Calculated properties

(010) In₂B₂PAs₃ surface [Cm, monoclinic], film 7.5 angstroms in thickness / HSE12s / computed minimum direct band gap: 0.945 eV
IrB3 [P63/mmc], (11-20) surface, 4.4 Å film / r²SCAN+SOC / DOS within ~0.2 eV of E_F: 0.438 states/eV per atom
Hf3GeO8 [P2/m], neutral H interstitial, 24-atom cell / r2SCAN meta-GGA / computed widest DOS gap near the Fermi level E_F: 3.263 eV / computed energy separation between the highest filled and lowest empty states: 0.000 eV
LiCN [Pnma], (010) surface, 9.1 Å film / LAK (remark: doubtful: it includes the strain energy of another functional's geometry) / E_surf: 0.21 J/m2